First-principles data

At the r2SCAN meta-GGA level, barium nickelate (space group P6₃mc) (uniaxially strained by +3% along [112̄0], zero transverse strain) (remark: doubtful; without LO-TO splitting) shows a highest optical phonon frequency at Γ of 639 cm⁻¹. According to r2SCAN+D3(BJ), C4S6 (space group P21/c) has a calculated energy gap of 1.79 eV.